[DFT (PBEsol)] rhombohedral UB2C [R-3m], nitrogen-on-carbon substitution, 1 out of 6: density of states N(E) averaged over approximately EF ± 0.4 eV = 0.967 states/eV per atom, near-EF spin polarization = 25.45 %, total magnetic moment per cell = 8.566 μB, largest on-site spin moment = 1.388 μB
[DFT (PBEsol)] CaPb4Te4Se [I4/m]: mean atomic volume = 32.1 Å^3/atom
[DFT (PBEsol)] cubic Y2NiZn [Fm-3m], platinum-on-nickel substitution, 1 out of 8: substitution energy = -1.76 eV
[DFT (PBEsol)] Cs2K2Mg4SbAs3 [I4mm]: effective mass of electrons = 0.15 m_0